MS0 predicts that trigonal GaB<sub>2</sub>P<sub>2</sub>Sb [P3m1] has a formation energy of 0.00 eV per atom.